DFT results

Hf3ScSi4 [Pmm2]
functional: r²SCAN+rVV10
surface energy weighted by Wulff facet area fractions: 1.92 J/m2
area fraction of the dominant facet family in the Wulff shape: 53 %
Wulff shape flatness: 1.072
elongation of the Wulff polyhedron: 1.11
Wulff crystal sphericity: 0.91
E_f of a 5 nm nanoparticle: -0.605 eV/atom

InPd3Se2Sn [R-3m]
functional: r²SCAN+rVV10
K_0: 82 GPa

AlCoRu6 [P4/mmm]
functional: DFT (r2SCAN)
mean atomic volume: 13.3 Å³ per atom

Zr2Co2Ga [Immm]
functional: DFT (r2SCAN)
RMS Fermi velocity v_F,rms: 3.67 10⁵ m/s
ω_p,a: 4.37 eV
plasma frequency ω_p along b: 2.94 eV
intraband plasma frequency for c-axis polarisation: 3.96 eV

GaLaSn [P3m1], (11-20) facet
functional: r²SCAN+rVV10
surface energy per unit area: 1.13 J/m2

OTi2Zr [Cmmm], (0 0 1) facet
functional: r²SCAN+rVV10
surface energy per unit area: 2.60 J/m2

ZnIn2GeN4 [I-42m]
functional: HSE06+D3
calculated smallest direct band-gap energy E_g,dir: 1.69 eV
calculated fundamental gap including spin–orbit effects: 1.69 eV
density: 6.76 g/cm3
energy relative to the most stable decomposition products: 50 meV/atom

As2CdSn2 [R-3m]
functional: r²SCAN+rVV10
elongation of the Wulff polyhedron: 1
Wulff shape flatness: 1.222
area fraction of the dominant facet family in the Wulff shape: 28 %
surface energy weighted by Wulff facet area fractions: 0.60 J/m2
E_f of a 5 nm nanoparticle: 0.011 eV/atom
Wulff crystal sphericity: 0.94

CLi2Ni2 [P4/mmm]
functional: r²SCAN+rVV10
largest local moment: 0.35 μ_B
saturation magnetization: 0.17 T
abs(P(E_F)): 8 %
energy change from FM to the most stable non-FM ordering: 9 meV per magnetic atom

LiO48Ti16TlZn14 [R3]
functional: HSEsol
mean atomic volume: 10.0 Å³ per atom

antifluorite Na2O, (1 1 1) facet
functional: DFT (r2SCAN)
surface energy per unit area: 0.42 J/m2

Pb2Pa2O7 [Cmmm]
functional: DFT (r2SCAN)
density: 9.64 g/cm3
energy relative to the most stable decomposition products: 25 meV/atom
E_coh: 6.39 eV/atom

BaNd2S4 [Pnma]
functional: G0W0@r²SCAN
remark: 4f levels left out
minimum direct band gap E_g (G0W0 on r2SCAN): 3.04 eV
E_g,dir − E_g (G0W0 on r2SCAN): 0.00 eV

cubic MgO2, face: (1 1 1)
functional: a learned potential, on slabs that it relaxed and DFT didn't
average surface energy of the equilibrium crystal shape from slabs relaxed with a machine-learned potential rather than DFT: 1.08 J/m2
percentage area of the dominant form in the equilibrium habit, from slabs optimised with a machine-learned interatomic potential and not DFT: 100 %
flatness of the Wulff construction from slabs optimized with a machine-learned interatomic potential and not with DFT: 1
elongation of the Wulff construction from slabs optimized with a machine learning interatomic potential but not with DFT: 1
equilibrium morphology sphericity (slabs optimised by ML potential, not by DFT): 0.806
area fraction of {111} facets in the Wulff shape (MLIP-relaxed slabs, no DFT relaxation): 0.00 %

Ge8Ni13Zn [P3121]
functional: DFT (r2SCAN)
mean atomic volume: 12.0 Å³ per atom

N2WY [P-1]
functional: DFT (r2SCAN)
surface energy weighted by Wulff facet area fractions: 1.28 J/m2
area fraction of the dominant facet family in the Wulff shape: 32 %
Wulff shape flatness: 1.063
elongation of the Wulff polyhedron: 1.2
Wulff crystal sphericity: 0.84
E_f of a 5 nm nanoparticle: -0.934 eV/atom